La7Se8 (Fm-3m) by r2SCAN → E_f -2.3 eV/atom
cubic Co2FeMn (#225) by r2SCAN → E_f -0.2 eV/atom
orthorhombic FeYCaTe4 (#25) by r2SCAN → E_f -1.1 eV/atom
tetragonal VMnRbS4 (#82) by PBE → E_f -0.9 eV/atom
NaAuF2 (R-3m) by HSE06 → E_f -1.8 eV/atom
rhombohedral Rb3OCl (#167) by r2SCAN → E_f -1.5 eV/atom
trigonal Nb2TiEuN4 (#164) by r2SCAN → E_f -1.5 eV/atom
trigonal NiYSr8 (#164) by r2SCAN → E_f -0.1 eV/atom
monoclinic BaB2O3F2 (#4) by r2SCAN → E_f -3.2 eV/atom
tetragonal ordered CdI1.6Br0.4 (#82) by PBE → E_f -0.7 eV/atom
hexagonal Cu2Mg (#191) by r2SCAN → E_f 0.0 eV/atom [experimental value: Cu2Mg (Fd-3m): formation enthalpy -33.55 kJ/mol (298 K)]
monoclinic Sr2SO4F2 (#5) by r2SCAN → E_f -3.0 eV/atom